First-principles data

[HISS+SOC] Cu2LiCsBr4(001) slab (space group I222), d_slab = 13.5 Å: electron affinity = 2.41 eV
[PET-OMat-S (machine-learned potential)] Sn3GeS3Se5 (space group P3m1), neutral vacancy on the Se sublattice (V(Se)) (site 3 of 5), relative to the pure elements, supercell of 48 atoms (remark: doubtful: it includes the strain energy of another functional's geometry): defect formation energy = 1.03 eV